Simulation summary

YNiIn2 (#63) was studied in DFT-PBEsol, where its compression modulus equals 92 GPa. Ca2BiF (#14) was studied in r²SCAN+D3(BJ)-ATM, where its mean atomic volume equals 25.9 Å3/atom. The (11-20) surface of CoOsF6 (R-3) (5.2 Å film) was studied in LDA+U, where its ionization potential equals 7.29 eV. An isolated sheet of InSiTe3 (#12) (1-layer slab) was studied in rVV10, where its cleavage energy E_cl equals 0.34 J m-2. Within DFT-HSE06, ZnSiPAs (#24) is found to have a calculated largest energy gap near the Fermi level of 1.803 eV and a calculated electronic gap between occupied and empty levels of 1.803 eV. A Sn-for-I substitution (site 3 of 4) in KAuI4O12 (#1) (12.5% Sn-doped) was studied in DFT-r2SCAN, where its unit-cell parameter a equals 5.779 angstrom, its unit-cell parameter b equals 7.104 angstrom, its c-axis lattice parameter equals 7.795 angstrom, its average distance from the dopant site to its 3 nearest neighbors equals 1.987 angstrom and its atomic volume change ΔΩ/Ω_0 equals -4.263 %. A Br-for-Cl substitution in ZrCl2I2 (#13) (1/12 substitution) was studied in r²SCAN+rVV10 (remark: doubtful: it includes the strain energy of another functional's geometry), where its ΔE_sub equals 0.43 eV. Within DFT (LDA), a Rh-for-Co substitution in MnCo2Sn (#225) (1/16 substitution) is found to have a DOS within ~0.4 eV of E_F of 0.523 states/eV per atom, a total spin magnetic moment of the cell of 40.17 μ_B and a maximum site-projected spin moment of 3.073 μ_B. TiZnGa (P63/mmc) was studied in PET-MAD-S 1.6 (machine-learned potential), where its lowest Γ-point phonon frequency excluding acoustic modes (imaginary reported as negative) equals -55.42 1/cm. Within DFT-PBEsol, K3NbO2S2 (#42) is found to have a static dielectric constant ε_0 of 6.5. Bi3Se4 (#166) was studied in DFT (LDA), where its DOS within ~0.4 eV of E_F equals 0.400 states/eV per atom. Within DFT-PBEsol, a Bi-for-Ta substitution in Heusler TaCo2Al (1/8 substitution) is found to have a ΔE_sub of 2.82 eV.